First-principles data

With DFT (PBEsol), we obtain for the (11-20) face of trigonal Ge2 S1 Se2 Sn1 (P3m1) (5.9 Å thick film) an E$_{surf}$ of 0.43 J/m².